crystal	space group	system	method	remark	result	experiment
Zn12TiS13	I-4	-	HSE06	-	formation energy -0.98 eV/atom	-
Hf12Ga4Sn5B12	P31m	-	r2SCAN	-	volume 15.0 Å³/atom	-
PbLa₇GaAl₇O₂₄	R3, rhombohedral	-	r²SCANh	-	volume 11.0 Å³/atom	-
tetragonal beta-Bi₂O₃	-	-	r²SCANh	-	formation energy -1.24 eV/atom	Bi2O3 (monoclinic, P21/c): formation enthalpy -574 kJ/mol (298 K)
Mn5Ge2	Ibam	-	r2SCAN	-	largest atomic moment 3.77 μB; magnetisation 0.28 T; size of the spin polarisation at Fermi level 14 %; lead of parallel spins over the best other order -115 meV per magnetic atom	Mn5Ge2 (κ): ordered moment 2.18 μB (for Mn, first Mn sublattice); Mn5Ge2 (κ, low-temperature phase): saturation moment per atom 0.14 μB (100 K, N-type ferrimagnet, compensation point 395 K)
LuY₂CuO₆	P1̄, triclinic	-	r2SCAN	-	volume 12.7 Å³/atom	-
(102)-oriented VCu surface	P4/nmm, tetragonal	-	r2SCAN	-	work function 4.39 eV	-
Na5NdO4	Immm	-	r2SCAN	4f levels left out	calculated band gap 2.61 eV	-
Ga3CrO6	P21/m	-	r²SCAN+U	-	calculated least direct gap 2.65 eV	-
(100)-oriented cubic KNbO₃ surface	-	-	r2SCAN	-	surface energy 1.00 J/m2	-
Tl₂NbV₅O₁₆	P2₁/m, monoclinic	-	r2SCAN	-	shear modulus 13 GPa; Young's modulus 33 GPa	-
Sr₂Mn₂O₅	Pbam, orthorhombic	-	r²SCAN+U	-	net magnetic moment 0.00 μB/atom	-
Y₃MoO₆	R3̄, rhombohedral	-	r²SCAN+U	-	calculated least direct gap 3.39 eV; calculated band gap with spin-orbit coupling 3.35 eV	-
(0001)-oriented Ba₄O₃ surface	R3̄m, rhombohedral	-	r²SCAN+rVV10	-	surface energy 0.56 J/m2	-
Ba₂Sr₂NiFeMo₂O₁₂	Pmmm, orthorhombic	-	r2SCAN	-	density 6.22 g/cm³; energy above competing phases 25 meV/atom; cohesive energy 5.66 eV/atom; states at Fermi level 0.18 per eV per atom	-
Sr32RhSn16	Im-3m	-	r2SCAN	-	net magnetic moment 0.00 μB/atom	-
Nd2Cu2O5	Pbam	-	HSE06	4f levels left out	calculated band gap 3.19 eV	-
LaNi₄Sn₂	I4/mcm, tetragonal	-	r2SCAN	-	volume 16.7 Å³/atom	-
Nb₂Mo₂O₁₁	P2₁/c, monoclinic	sodium interstitial defect	r2SCAN	may include the filling of a band	binding energy of one added Na atom 2.48 eV; voltage for one added Na atom 2.48 V	-
RbNaY₂O₄	P6₃/mmc, hexagonal	-	r2SCAN	-	volume 15.5 Å³/atom	-
SrLaInS₄	Pnma, orthorhombic	-	the study of doping limits (r²SCAN+rVV10, against HSE06's band edges)	-	p-type doping limit above the valence-band top 1.19 eV; n-type doping limit below the conduction-band bottom 0.52 eV; lower doping limit 0.52 eV	-
Sc₃Ti₅SbO₁₆	C2/m, monoclinic	non-spin-polarized	r2SCAN	-	calculated band gap 1.78 eV	-
MoNi₂₀Zn₂B₆	Fm3̄m, cubic	-	r2SCAN	-	net magnetic moment 0.00 μB/atom	-
Lu₂HfO₄Se	R3̄m, rhombohedral	-	DD-r²SCANH with spin-orbit coupling	-	calculated band gap 4.06 eV	-